Simulation summary

When a (100) film of Fe2Pd8Ag (about 13 Å thick (on the ordered crystal's own axes)) is calculated with OFR2, the calculated bandgap energy is 0.00 eV.

When CrFe3Sb4 (P-3m1) is calculated with HSE06, the calculated bandgap energy is 0.00 eV.

We ran HSE06 on TaW2Sn (Ama2) and found that its calculated bandgap energy is 0.00 eV.

We ran HSE06 on ordered ZrIn0.5Al0.5 (I4/mmm) and found that its calculated bandgap energy is 0.00 eV.

We ran HISS on InGa3P3As (R3m) and found that its calculated bandgap energy is 1.49 eV.

When TaNb2Mo3 (Cmm2) is calculated with HSE06, the calculated bandgap energy is 0.00 eV.

We ran LDA on GeSb2SeTe3 (Pm) and found that its calculated bandgap energy is 0.18 eV.

When the (100) surface of MgAuZn2 (I-4m2) (10.1 Å film) is calculated with HSEsol+SOC, the calculated bandgap energy is 0.00 eV.

We ran HSE12s on ScHfCu (P4/nmm) and found that its calculated bandgap energy is 0.00 eV.

We ran GW (G0W0 from PBEsol) on Tl2ZrF6 (10-10) (P-3m1) (slab thickness = 5.3 Å) (remark: doubtful) and found that its calculated bandgap energy is 8.95 eV.

When ordered In0.125Ga0.875 (I4/mmm) is calculated with HSE06, the calculated bandgap energy is 0.00 eV.

We ran HSE06+D3 on a nanosheet of In2Sb4Te9 (Cm) (1L) and found that its calculated bandgap energy is 0.90 eV.

We ran HSE06 on TiWAg3Al3 (Pmmm) and found that its calculated bandgap energy is 0.00 eV.

We ran r2SCAN on Ga2Al5N7 (C2/m) and found that its calculated bandgap energy is 3.71 eV.

When MgPb3SnS5 (R3m) is calculated with r2SCAN, the calculated bandgap energy is 0.33 eV.

When BaZrNb2O8 (P-3m1) is calculated with HSE06, the calculated bandgap energy is 5.62 eV.

We ran HSE06 on ScZr2Ni2 (100) (P4/mbm) (slab thickness = 10.9 Å) and found that its calculated bandgap energy is 0.00 eV.

When ordered GaTe0.5S2.5 (P1) is calculated with HSE06, the calculated bandgap energy is 2.57 eV.

When LaAuAsH (11-20) (P3m1) (slab thickness = 10.8 Å) is calculated with HSE06, the calculated bandgap energy is 0.37 eV.

We ran r2SCAN on Hf2VZn (110) (P4/mmm) (slab thickness = 11.6 Å) and found that its calculated bandgap energy is 0.00 eV.

We ran HSE06 on Ag2Al2S2TeSe (P1) and found that its calculated bandgap energy is 2.51 eV.

We ran r2SCAN on Mo3Ge2Si4 (110) (I4/mmm) (slab thickness = 9.1 Å) and found that its calculated bandgap energy is 0.00 eV.

When lanarkite (Pb2SO5) is calculated with evGW0@r²SCAN, the calculated bandgap energy is 4.80 eV.

When CsTiO6I (P312) is calculated with HISS+SOC, the calculated bandgap energy is 4.63 eV.

We ran PBEsol on a (110) thin film of YSi2 (ca. 8 Å thick, outermost yttrium exchanged for lutetium) and found that its calculated bandgap energy is 0.00 eV.

We ran r2SCAN on PrFeSi (P4/nmm) (remark: doubtful: the cell isn't fully relaxed) and found that its calculated bandgap energy is 0.00 eV.

When SrAuP (P213) is calculated with rev-vdW-DF2, the calculated bandgap energy is 0.50 eV.

We ran HSE12 on BaAgInP2 (C2/m) and found that its calculated bandgap energy is 0.85 eV.

When alpha-Ta2C (P-3m1) is calculated with r²SCAN+SOC, the calculated bandgap energy is 0.00 eV. In experiments on it, the band gap is 0 eV (a metal, no gap).

When the (100) surface of FePtNi2 (I4/mmm) (3.6 Å film) is calculated with HSE06, the calculated bandgap energy is 0.00 eV.

We ran PBEsol on In4SiGeS2Te4 (Amm2) and found that its calculated bandgap energy is 0.00 eV.

When double hexagonal close-packed FeH is calculated with PBEsol+DMFT, the calculated bandgap energy is 0.00 eV.